{"compound": "(11-20)-oriented rhombohedral InAl3P2As2 surface", "space_group": "No. 160", "system": "10.0 Å thin film", "method": "r2SCAN", "calculated direct band gap [eV]": 1.581}
{"compound": "orthorhombic Ba4CoTaO8", "space_group": "No. 65", "system": "substitutional potassium impurity at the barium site (K_Ba) (site 2 of 2), 1/12 substitution", "method": "r2SCAN", "net magnetic moment of the simulation cell (spin only) [Bohr magnetons]": 11, "maximum local spin moment [Bohr magnetons]": 3.003}
{"compound": "(100)-oriented monoclinic ScSeS surface", "space_group": "No. 4", "system": "14.7 Å thin film", "method": "OFR2", "remark": "doubtful: the cells may differ in a second way, such as a distortion that only some of them made, so their differences needn't come from the stated change", "ionization potential [eV]": 4.5}
{"compound": "rhombohedral SrMgPdZn", "space_group": "No. 160", "system": "substitutional calcium impurity at the strontium site (Ca_Sr), 1/13 substitution", "method": "MS0", "DOS within ~0.4 eV of E_F [states/eV per atom]": 0.476}
{"compound": "HfAgZn14", "space_group": "Amm2", "system": "neutral Zn vacancy (next to 12 Zn), 32-atom cell, from the pure elements", "method": "PBEsol", "formation energy E_f [eV]": 0.6}
{"compound": "CdSnSb2", "system": "(110) film, about 14 Å thick, with Bi for the outermost Sb", "method": "vdW-DF3-opt2", "electron affinity (EA) [eV]": 4.4}
{"compound": "Al2PN", "space_group": "Cm", "method": "PET-MAD-S 1.6 (machine-learned potential)", "K_0 [GPa]": 135}
{"compound": "monoclinic Ti2Ag", "space_group": "No. 10", "method": "EAM (force field)", "atomic volume [A^3/atom]": 18}
{"compound": "monoclinic barium orthotitanate", "space_group": "No. 14", "system": "substitutional bismuth impurity at the barium site (Bi_Ba) (8-fold site), 1/8 substitution", "method": "DD-r²SCANH", "remark": "doubtful: the result may have an error that comes from the set-up or the analysis", "calculated largest gap near E_F [eV]": 3.067}
{"compound": "orthorhombic barium metaniobate", "space_group": "No. 55", "system": "substitutional ruthenium impurity at the niobium site (Ru_Nb), 1/8 substitution", "method": "r²SCAN+D3(BJ)-ATM", "energy of substitution [eV]": 7.1}
{"compound": "tetragonal SrCa2NSb", "space_group": "No. 123", "method": "PBEsol", "calculated electronic band gap [eV]": 0.2}
{"compound": "FrSnAs", "space_group": "P63mc", "system": "(10-10) surface, 7.3 Å film", "method": "BEEF-vdW", "electron affinity (EA) [eV]": 2.8}
{"compound": "(11-20)-oriented hexagonal GdGa2 surface", "space_group": "No. 191", "system": "6.3 Å thin film", "method": "r2SCAN", "remark": "doubtful: it includes the strain energy of another functional's geometry", "surface energy γ [J m⁻²]": 1.4}
{"compound": "rhombohedral Ge4TeSe3", "space_group": "No. 166", "method": "HSE06", "remark": "doubtful: it includes the strain energy of another functional's geometry", "ΔE_mix vs. R-3m GeTe and R-3m GeSe [meV/atom]": 4.535}
{"compound": "tetragonal TaSn2", "space_group": "No. 140", "system": "neutral tantalum-on-tin antisite defect (Ta_Sn), periodic cell with 24 atoms", "method": "HSE06", "DOS within ~0.4 eV of E_F [states/eV per atom]": 0.364}
{"compound": "(100)-oriented tetragonal CaNiRuGe2 surface", "space_group": "No. 119", "system": "6.0 Å thin film", "method": "HSE06", "DOS within ~0.2 eV of E_F [states/eV per atom]": 0.389}
{"compound": "CuSn2", "space_group": "Fm-3m", "system": "(111) surface, 14.8 Å film", "method": "LDA", "remark": "doubtful", "DOS within ~0.2 eV of E_F [states/eV per atom]": 0.487}
{"compound": "TiRh2Si", "space_group": "I4/mmm", "system": "(100) surface, 7.8 Å film", "method": "rVV10", "vacuum work function [eV]": 4.5}
{"compound": "orthorhombic Rb2CdGe", "space_group": "No. 63", "system": "substitutional arsenic impurity at the germanium site (As_Ge), 1/8 substitution", "method": "SG4", "remark": "doubtful: it includes the strain energy of another functional's geometry", "energy of substitution [eV]": -0.8}
{"compound": "LiNbO3-type zinc metatitanate", "system": "substitutional ruthenium impurity at the zinc site (Ru_Zn), 1/8 substitution", "method": "DD-RSH-CAM", "calculated largest gap near E_F [eV]": 3.802, "calculated HOMO-LUMO gap [eV]": 3.802, "expt.": "undoped ZnTiO3 (R-3): band gap = 3.1 eV"}
{"compound": "Zr4PdAu", "space_group": "P4/mmm", "system": "(110) surface, 4.7 Å film", "method": "r²SCAN+D3(BJ)-ATM", "vacuum work function [eV]": 3.9}
{"compound": "rhombohedral V3Mo3Si2", "space_group": "No. 155", "system": "substitutional antimony impurity at the silicon site (Sb_Si), 1/8 substitution", "method": "PBEsol", "energy of substitution [eV]": 1.6}
{"compound": "YPt2Al", "space_group": "R-3m", "system": "neutral Pt vacancy, 32-atom cell, from the pure elements", "method": "rev-vdW-DF2", "remark": "doubtful: it includes the strain energy of another functional's geometry", "formation energy E_f [eV]": 1.6}
{"compound": "monoclinic Zr2Ti6Si7Ge", "space_group": "No. 8", "system": "neutral silicon vacancy (V_Si) (site 1 of 5), vs. pure elements, 32 atoms/cell", "method": "r²SCAN+SOC", "remark": "doubtful: it includes the strain energy of another functional's geometry", "formation energy E_f [eV]": 2.7}
{"compound": "La6PtSe3S2", "space_group": "P-1", "system": "neutral Pt-on-S antisite, 36-atom cell", "method": "r2SCAN", "mean outward displacement of first-shell atoms from the defect site [Å]": 0.002, "maximum host-atom displacement Δr_max [Å]": 0.045}
{"compound": "NiBi2O6", "space_group": "Pnnm", "method": "r2SCAN", "DOS within ~0.4 eV of E_F [states/eV per atom]": 0.264}
{"compound": "WMnFe4", "space_group": "F-43m", "system": "Bi substituting for W, 1 in 4", "method": "TPSS", "DOS within ~0.4 eV of E_F [states/eV per atom]": 0.875, "spin polarization near the Fermi level [%]": -17.05, "net magnetic moment of the simulation cell (spin only) [Bohr magnetons]": 44.17, "maximum local spin moment [Bohr magnetons]": 3.335}
{"compound": "orthorhombic WReS4", "space_group": "No. 59", "system": "free-standing 2D crystal, 1 layer thick", "method": "vdW-DF-cx", "vacuum work function [eV]": 4.4}
{"compound": "SrAu2SnS4", "space_group": "I222", "system": "(100) surface, 9.7 Å film", "method": "HSE06", "ionization potential [eV]": 6.2}
{"compound": "orthorhombic PtPd2Al", "space_group": "No. 69", "system": "substitutional tin impurity at the aluminum site (Sn_Al), 1/8 substitution", "method": "r²SCAN+rVV10", "DOS within ~0.4 eV of E_F [states/eV per atom]": 0.528}
{"compound": "rhombohedral Sc2PBi", "space_group": "No. 166", "system": "neutral hydrogen interstitial (H_i), periodic cell with 28 atoms", "method": "r2SCAN", "maximum host-atom displacement Δr_max [Å]": 0.154}
{"compound": "monoclinic Rb2CdZn2S4", "space_group": "No. 12", "system": "neutral zinc vacancy (V_Zn), periodic cell with 36 atoms", "method": "DD-r²SCANH", "remark": "doubtful", "calculated largest gap near E_F [eV]": 2.958, "net magnetic moment of the simulation cell (spin only) [Bohr magnetons]": 2, "maximum local spin moment [Bohr magnetons]": 0.329}